{"formula": "ordered K0.5Na0.5TaO3", "sg": "Fm-3m", "case": "(001) plane strained biaxially by -3%", "xc": "DFT (PBEsol)", "strain energy per atom [meV/atom]": 41.10, "average in-plane stress (tensile positive) [GPa]": -18.49}